DFT results

Crystal, Case, Theory, Remark, Result
ligand loss from Ru(acac)(CH3C(O)CHC(CH2)O)* to give Ru(acac)* and CH3C(O)CHC(CH2)O* on Ru(10-15), acac: acetylacetonate, harmonic transition-state theory on r2SCAN+rVV10//rev-vdW-DF2, the same calculation in rev-vdW-DF2 missed its lab check on barriers, "log10(kf/s⁻¹) at 200 °C 2.6; log10(kf/s⁻¹) at 300 °C 4.5; log10(kf/s⁻¹) at 400 °C 5.9; log10 kb (s⁻¹ per site, unit coverages) at 300 °C 2.5"
reaction Mo((CH3)3CN)2(N(CH3)2)2* → Mo((CH3)3CN)2(CH3NCH2)(N(CH3)2)* + H* on Mo(110) precovered with 9.1 H per nm², simulation cell of 1.75 nm² in the surface plane, harmonic transition-state theory on rev-vdW-DF2, "this method missed its lab check on clean surfaces' barriers; may be too fast, as any rise to the separated fragments isn't counted", "log10(kf/s⁻¹) at 200 °C 10.1; log10(kf/s⁻¹) at 300 °C 10.7; log10(kf/s⁻¹) at 400 °C 11.0; log10(reaction probability per collision from the gas) at 300 °C, site blocking by the layer ignored 0.0"